Task: estimate the DFT (r2SCAN) result for a (010) film of La5FeAg2 (thickness t ≈ 12 Å (ordered-cell indices), Ce substitution at the outermost La sites).
Answer: work function 3.11 eV